Simulation summary

Crystal, Space group, Case, Functional, Remark, Result
Hg4Ag4Pd, "I4/mmm, no. 139", -, DFT-PBEsol, -, calculated bandgap 0.00 eV
Pd7CuAs2, I4/mmm, "(100) surface, 7.9 Å film", DFT-r2SCAN, -, density of states within about 0.2 eV of the Fermi energy 0.554 states/eV per atom
η-Mn3N2, I4/mmm, "Pt substituting for Mn (5-fold site), 1 in 24", DFT-r2SCAN, -, lattice constant a 2.978 Å; cell length c 12.08 Å; mean distance between the dopant and its 5 nearest neighbours 2.448 Å; atomic volume change ΔΩ/Ω0 1.658 %
Sr2Ag3Zn, "Fmmm, no. 69", "point defect Ba_Sr (next to 8 Ag and 4 Zn), 1 out of 12", BEEF-vdW, doubtful: it includes the strain energy of another functional's geometry, ΔE_sub 0.00 eV
Be2CdZn2Se5, "R3m, no. 160", -, DFT-HSE06, -, lattice constant a 3.924 Å; cell length c 48.86 Å
TiCo3, -, "slab cut parallel to the (0001) plane, thickness of about 8 Å, with substitution of the outermost Ti by Pt", DFT (LDA), -, density of states within about 0.2 eV of the Fermi energy 1.254 states/eV per atom; electron spin polarization in an energy window around EF -52.12 %; largest single-site spin moment (m_max) 1.353 μ_B
MoRh2Cu (1 0 0) surface, "I4/mmm, no. 139", 3.8 Å slab, BEEF-vdW, -, density of states within about 0.2 eV of the Fermi energy 1.470 states/eV per atom
Sr2RhPt3Si4, "P-4m2, no. 115", "neutral point defect Pt_i, supercell of 30 atoms", DFT-r2SCAN, -, density of states within about 0.4 eV of the Fermi energy 0.429 states/eV per atom
Co2PtNiCu4 (11-20) surface, "P3m1, no. 156", 5.1 Å slab, HISS, -, calculated bandgap 0.00 eV
InGa3Al4P8, P1, "Zn substituting for Ga (site 2 of 3), 1 in 6", DFT-HSE06, -, calculated largest gap near EF 2.010 eV; calculated gap between the highest occupied and lowest unoccupied levels 0.000 eV
La2Ni3Ge (11-20) surface, "P-6m2, no. 187", 6.1 Å slab, HISS, -, density of states within about 0.2 eV of the Fermi energy 0.620 states/eV per atom
CsKTeCl4I2, "I-4m2, no. 119", -, RS-DDH, -, calculated bandgap 3.27 eV
RbBe2F5, "C2, no. 5", "neutral point defect Vac_Be, 32-atom cell, chemical potentials of the pure elements", DFT-r2SCAN, -, formation energy 12.11 eV
PtNi2Cu3, "P-6m2, no. 187", -, DFT-r2SCAN, -, density of states within about 0.2 eV of the Fermi energy 0.705 states/eV per atom
BaLaAuTe3, P21/m, "neutral Te vacancy (next to 2 Ba and 3 La), 24-atom cell, from the pure elements", DFT-HSE06, doubtful: it includes the strain energy of another functional's geometry, formation energy 4.05 eV
Fe5B2Si, "Fmmm, no. 69", "point defect Ge_Si, 1 out of 4", DFT-PBEsol, -, density of states within about 0.4 eV of the Fermi energy 0.910 states/eV per atom; electron spin polarization in an energy window around EF -40.40 %; M_tot per cell 31.46 μ_B; largest single-site spin moment (m_max) 1.901 μ_B